DFT results

r2SCAN+rVV10 gives the reaction Ga-O + NH3 → Ga-NH2 + H-O of one molecule with one Ga-O bond in glassy InGaZnO4 (for cleavage of one typical Ga–O bond of length 1.84 Å, Ga center bound to 4 O, departing O bound to 2 Ga and 1 Zn, angles at O of 115° and 122° to the bond) (remark: not checked against measurements; a learned potential made the glass; other bonds change too; the search is unsure in glasses with a metal; includes a lasting rearrangement of the glass) an energy of the molecule beside the bond before it reacts (relative to the free gas and the empty glass) of 1.00 eV.

r2SCAN+rVV10 predicts that the reaction O-SnBr3* + NH3 → O-SnBr2(NH2)* + HBr (co-reactant's ligand exchange; following O-H* + SnBr4 → O-SnBr3* + HBr; the grafted Sn is bonded to one O of the surface) on α-cristobalite SiO2(101) at a hydroxyl coverage of 4.9 nm⁻² (one OH per silanol Si) (1.63 nm² supercell) has a calculated gap of the thin slab with its surface states (before the step) of 4.04 eV, a calculated gap of the thin slab with its surface states (at the transition state) of 3.27 eV and a calculated gap of the thin slab with its surface states (after the step, with any gaseous product gone) of 4.28 eV.

hybrid DFT (HSE06) gives the titanium-zinc pair (Ti_In–Zn_In) in c-indium oxide (charge +1, spin 1/2, on the In site with 6 O at a mean 2.19 Å and the In site with 6 O at a mean 2.19 Å, about C1 symmetry, nucleus: In with 6 O at 2.12 to 2.29 Å, 4.79 Å from the atom with the most spin) (remark: a lower, rearranged state exists; the isotropic part lacks core polarization) an isotropic ¹¹⁵In hyperfine coupling a of -43.2 MHz and an axial ¹¹⁵In hyperfine coupling b (A∥ = a + 2b) of 1.51 MHz.

harmonic transition-state theory on rev-vdW-DF2 predicts that the bond-breaking step that turns adsorbed SiCl3OCH(CH3)2 into adsorbed SiCl2OCH(CH3)2 plus chlorine adatom on Si/Ti-terminated Ti5Si3(0001) (remark: this method missed its lab check on barriers; the program warned about an electronic state; an earlier saddle may be higher; further bonds break past the saddle) has a log10 of the forward rate constant in s⁻¹ (200 °C) of 12.8, a log10 of the forward rate constant in s⁻¹ (300 °C) of 12.8, a log10 of the forward rate constant in s⁻¹ (400 °C) of 12.8, a log10 of the backward rate constant in s⁻¹ (300 °C, per site at unit coverages) of -6.8 and a log10 of the reaction probability per collision from the gas (300 °C) of 0.0.

optB88-vdW//rev-vdW-DF2 predicts that the reaction Ru(PhEt)(chd)* + O* → Ru(chd)* + cyclo[C(CH2CH3)CH(O)CHCHCHCH]* on Ru(10-11) (PhEt: ethylbenzene, chd: 1,3-cyclohexadiene) (remark: this method puts whole depositions too far uphill; an adsorbed state has a lower form, perhaps behind a barrier; an adsorbate's ring lies on the surface, and has nearly left its metal) has a reaction energy (each species adsorbed separately) of -1.85 eV.

RPBE//rev-vdW-DF2 predicts that decomposition of adsorbed CHCHC to adsorbed C2H2 and adsorbed atomic carbon on the Rh(100) surface has an activation barrier from the adsorbed reactant of 0.40 eV.

DFT (r2SCAN) gives the nitrogen-nitrogen pair (N_S–N_S) in 2H-molybdenum disulfide (2H polytype, at the measured lattice, charge 0, D3h symmetry, local vibrational mode: the 2nd highest of 4, 2-fold degenerate) (remark: the structure may be metastable in r2SCAN) a share of the mode's kinetic energy (on one of the defect's two N) of 0.43, a share of the mode's kinetic energy (on the other of the defect's two N) of 0.43, a share of the mode's kinetic energy (on a Mo 2.03 Å from the defect's N, the highest in share of 3 such) of 0.05, a share of the mode's kinetic energy (on a Mo 2.03 Å from the defect's N, the 2nd highest in share of 3 such) of 0.05 and a share of the mode's kinetic energy (on a Mo 2.03 Å from the defect's N, the 3rd highest in share of 3 such) of 0.05.

HSE06 ΔSCF on r2SCAN+rVV10 geometries predicts that a surface O atom (bonded to 2 Ti, and to Cl of the adsorbate; 0.9 Å below the adsorbate-free surface's top heavy atom) beside intact adsorbed ClF3 on OH-terminated anatase TiO2(001) (4.7 terminal OH nm⁻²) (surface concentration Γ = 0.78 nm⁻²) (remark: its lab check passed, but had no case like this; the real surface's full reconstruction is left out; partly dissociated, with a bond stretched by over 18%) has a core-level O 1s binding energy (from the vacuum level of the adsorbate-free surface, calibrated to one measured line) of 537.11 eV and a core-level O 1s binding-energy shift (relative to the substrate's own line) of 1.36 eV.

HISS predicts that iridium on the tin site (Ir_Sn) in rutile tin dioxide in P4_2/mnm, no. 136 (spin magnetic moments of 1 and 2 μB in charge states +2 and +1, respectively) (remark: such values missed their lab check) has a relaxation energy (charge +2, from the geometry of charge +1) of 0.79 eV, a Huang Rhys factor (charge +2, from the geometry of charge +1) of 16, an effective phonon energy (charge +2, along the +2/+1 configuration coordinate) of 40 meV, a relaxation energy (charge +1, from the geometry of charge +2) of 0.89 eV, a Huang Rhys factor (charge +1, from the geometry of charge +2) of 17 and an effective phonon energy (charge +1, along the +2/+1 configuration coordinate) of 44 meV.

DFT (r2SCAN) predicts that an O atom (bonded to 3 In and 1 Ga at 1.92 to 2.36 Å) in amorphous InGaZnO_x (In/Ga/Zn molar ratio 2/1/1) (defect-free, melt-quenched sample 8) (remark: such values missed their lab check; a learned potential made the glass; the sign means little, as η is near 1) has a quadrupole coupling C_Q of ¹⁷O of 3.46 MHz and a field-gradient asymmetry η of 0.99.

DFT-LDA predicts that polar orthorhombic (Pca21) ZrO2 with Er on 6.25% of the cation sites and compensating vacancies on 1.56% of the O sites (epitaxially strained to the (111) plane of the polar phase at 0% biaxial strain, in its own lowest-energy orientation, single Zr30Er2O63 SQS) (remark: not checked against measurements) has an energy relative to the polar Pca21 film of 0.0 meV per formula unit.

RPBE on rescaled r2SCAN geometries predicts that a free-standing 0.71 nm thick (111) film of Ag in Fm-3m (3 atomic layers, with 6.9 Cl atoms/nm² adsorbed in an ordered layer on the top face, 300 K, current along [1-21]) (remark: not checked against measurements; the adsorbed atoms are so close that they probably repel and overlap) has a ballistic conductance per width (Fermi level shifted by -0.2 eV) of 7.44 G₀/nm, a ballistic conductance per width (Fermi level shifted by -0.1 eV) of 7.22 G₀/nm, a ballistic conductance per width (Fermi level shifted by +0.1 eV) of 6.46 G₀/nm and a ballistic conductance per width (Fermi level shifted by +0.2 eV) of 6.53 G₀/nm.